Calculated properties

Compound & Space group & Case & Method & Result \\
\hline
NiAl & Pm-3m & under a constant hydrostatic pressure of 4 GPa, in tension along [100], other stresses relaxed, stress and strain counted from the hydrostatic state & r2SCAN & length of the most stretched Ni–Ni bond at 0% tensile strain 2.840 Å; length of the most stretched Ni–Ni bond at 1% tensile strain 2.869 Å; length of the most stretched Ni–Ni bond at 2.5% tensile strain 2.911 Å; length of the most stretched Ni–Ni bond at 5% tensile strain 2.982 Å; length of the most stretched Ni–Ni bond at 7.5% tensile strain 3.053 Å; length of the most stretched Ni–Ni bond at 10% tensile strain 3.124 Å \\
NiSi & Pnma & MnP-type structure, axes b < a < c, in compression along [010], other stresses relaxed & r2SCAN & interatomic distance of the Ni-Ni neighbours stretched most by the load at 0% strain in compression 2.644 Å; interatomic distance of the Ni-Ni neighbours stretched most by the load at 0.8% strain in compression 2.653 Å; interatomic distance of the Ni-Ni neighbours stretched most by the load at 2% strain in compression 2.666 Å; interatomic distance of the Ni-Ni neighbours stretched most by the load at 3% strain in compression 2.679 Å; interatomic distance of the Ni-Ni neighbours stretched most by the load at 4% strain in compression 2.692 Å; interatomic distance of the Ni-Ni neighbours stretched most by the load at 4.5% strain in compression 2.701 Å \\